First-principles data

With r²SCAN, we obtain for a vacancy on the nitrogen sublattice paired with a boron-for-silicon substitution (V_N–B_Si) in sinoite (Si₂N₂O) (minimum-energy configuration at every charge state) (remark: not checked against measurements) a lowest principal value of the force dipole tensor at defect charge q = 0 (positive when it dilates the crystal) of -23.2 eV, a P_2 (q = 0), elastic dipole tensor eigenvalue with P_1 ≤ P_2 ≤ P_3 (positive for expansion) of -8.2 eV and a P_1 in the 0 charge state (elastic dipole principal values ordered P_1 ≥ P_2 ≥ P_3, positive for dilatation of the crystal) of 3.2 eV.
Calculations on Mg on In's site next to Ti on In's site in bixbyite In2O3 (space group Ia-3) (in its lowest form at each charge) with r²SCAN (remark: not checked against measurements) yield a lowest principal value of the force dipole tensor at defect charge q = 0 (positive when it dilates the crystal) of -14.0 eV, a P_2 (q = 0), elastic dipole tensor eigenvalue with P_1 ≤ P_2 ≤ P_3 (positive for expansion) of -13.2 eV and a P_1 in the 0 charge state (elastic dipole principal values ordered P_1 ≥ P_2 ≥ P_3, positive for dilatation of the crystal) of -12.5 eV.
With DD-r2SCAN, we obtain for Hf on Al's site next to interstitial N in wurtzite AlN (space group P63mc) (in its lowest form at each charge) (remark: not checked against measurements) a lowest principal value of the force dipole tensor at defect charge q = 0 (positive when it dilates the crystal) of 12.5 eV, a P_2 (q = 0), elastic dipole tensor eigenvalue with P_1 ≤ P_2 ≤ P_3 (positive for expansion) of 29.3 eV and a P_1 in the 0 charge state (elastic dipole principal values ordered P_1 ≥ P_2 ≥ P_3, positive for dilatation of the crystal) of 30.2 eV.
Calculations on C on O's site next to Zr on Al's site in α-Al2O3 (space group R-3c) (in its lowest form at each charge) with DD-r2SCAN (remark: the supercell may bias an open shell's anisotropy; not checked against measurements) yield a lowest principal value of the force dipole tensor at defect charge q = 0 (positive when it dilates the crystal) of 21.2 eV, a P_2 (q = 0), elastic dipole tensor eigenvalue with P_1 ≤ P_2 ≤ P_3 (positive for expansion) of 27.5 eV and a P_1 in the 0 charge state (elastic dipole principal values ordered P_1 ≥ P_2 ≥ P_3, positive for dilatation of the crystal) of 32.6 eV.
With PBEsol, we obtain for interstitial As in cubic Y2O3 (space group Ia-3) (in the lowest form on its migration path) (remark: not checked against measurements) a lowest principal elastic dipole moment at charge +3 and E_F = E_v (positive sign: defect expands the lattice) of 8.7 eV, a middle principal elastic dipole moment at charge +3, Fermi level at VBM (sign convention: positive expands the crystal) of 8.7 eV and a highest principal component of the elastic dipole tensor, P_max (charge state +3, Fermi level at the valence band maximum, positive for expansion of the host) of 16.8 eV.
With DD-r2SCAN, we obtain for Al on Si's site next to Al on Si's site in 4H-SiC (space group P63mc) (in its lowest form at each charge) (remark: not checked against measurements) a lowest principal elastic dipole moment at charge -1 and E_F = E_v (positive sign: defect expands the lattice) of 2.1 eV, a middle principal elastic dipole moment at charge -1, Fermi level at VBM (sign convention: positive expands the crystal) of 13.3 eV and a highest principal component of the elastic dipole tensor, P_max (charge state -1, Fermi level at the valence band maximum, positive for expansion of the host) of 16.9 eV.
Calculations on Ag on Zn's site next to N on O's site in wurtzite ZnO (space group P63mc) (in its lowest form at each charge) with DD-r2SCAN (remark: not checked against measurements) yield a lowest principal elastic dipole moment at charge -1 and E_F = E_v (positive sign: defect expands the lattice) of 6.1 eV, a middle principal elastic dipole moment at charge -1, Fermi level at VBM (sign convention: positive expands the crystal) of 8.5 eV and a highest principal component of the elastic dipole tensor, P_max (charge state -1, Fermi level at the valence band maximum, positive for expansion of the host) of 8.5 eV.
With HSE06, we obtain for a silicon-for-gallium substitution paired with an iron-for-gallium substitution (Si_Ga–Fe_Ga) in alpha-GaN (minimum-energy configuration at every charge state) (remark: not checked against measurements) a lowest principal elastic dipole moment at charge +1 and E_F = E_v (positive sign: defect expands the lattice) of -7.5 eV, a middle principal elastic dipole moment at charge +1, Fermi level at VBM (sign convention: positive expands the crystal) of -4.5 eV and a highest principal component of the elastic dipole tensor, P_max (charge state +1, Fermi level at the valence band maximum, positive for expansion of the host) of -3.5 eV.
Calculations on a lanthanum-for-zirconium substitution paired with a lanthanum-for-hafnium substitution (La_Zr–La_Hf) in ordered Hf₀.₅Zr₀.₅O₂ (space group Pc) (alloy with ordered site occupancies, energetically preferred defect structure taken separately for each charge) with r²SCAN (remark: the pair may not be bound; not checked against measurements) yield a lowest principal elastic dipole moment at charge -2 and E_F = E_v (positive sign: defect expands the lattice) of 31.3 eV, a middle principal elastic dipole moment at charge -2, Fermi level at VBM (sign convention: positive expands the crystal) of 37.2 eV and a highest principal component of the elastic dipole tensor, P_max (charge state -2, Fermi level at the valence band maximum, positive for expansion of the host) of 51.3 eV.
Calculations on a vacancy on the aluminum sublattice paired with a magnesium-for-aluminum substitution (V_Al–Mg_Al) in rhombohedral perovskite AlLaO₃ (minimum-energy configuration at every charge state) with DD-r2SCAN (remark: rough, as the host's stress is far from linear; the pair may not be bound; not checked against measurements) yield a lowest principal elastic dipole moment at charge -4 and E_F = E_v (positive sign: defect expands the lattice) of 20.5 eV, a middle principal elastic dipole moment at charge -4, Fermi level at VBM (sign convention: positive expands the crystal) of 23.6 eV and a highest principal component of the elastic dipole tensor, P_max (charge state -4, Fermi level at the valence band maximum, positive for expansion of the host) of 24.6 eV.
With HSE06, we obtain for a silicon-for-hafnium substitution paired with a niobium-for-hafnium substitution (Si_Hf–Nb_Hf) in m-HfO₂ (minimum-energy configuration at every charge state) (remark: the supercell may bias an open shell's anisotropy; not checked against measurements) a lowest principal elastic dipole moment at charge -1 and E_F = E_v (positive sign: defect expands the lattice) of -20.2 eV, a middle principal elastic dipole moment at charge -1, Fermi level at VBM (sign convention: positive expands the crystal) of -6.4 eV and a highest principal component of the elastic dipole tensor, P_max (charge state -1, Fermi level at the valence band maximum, positive for expansion of the host) of 1.6 eV.
Calculations on a lanthanum-for-zirconium substitution paired with an aluminum-for-zirconium substitution (La_Zr–Al_Zr) in monoclinic ZrO₂ (minimum-energy configuration at every charge state) with HSE06 (remark: not checked against measurements) yield a lowest principal elastic dipole moment at charge -2 and E_F = E_v (positive sign: defect expands the lattice) of -0.1 eV, a middle principal elastic dipole moment at charge -2, Fermi level at VBM (sign convention: positive expands the crystal) of 7.1 eV and a highest principal component of the elastic dipole tensor, P_max (charge state -2, Fermi level at the valence band maximum, positive for expansion of the host) of 22.7 eV.
Calculations on S on O's site next to interstitial O in β-Ga2O3 (space group C2/m) (in its lowest form at each charge) with DD-r2SCAN (remark: the pair may not be bound; not checked against measurements) yield a lowest principal elastic dipole moment at charge -2 and E_F = E_v (positive sign: defect expands the lattice) of 33.7 eV, a middle principal elastic dipole moment at charge -2, Fermi level at VBM (sign convention: positive expands the crystal) of 39.9 eV and a highest principal component of the elastic dipole tensor, P_max (charge state -2, Fermi level at the valence band maximum, positive for expansion of the host) of 41.3 eV.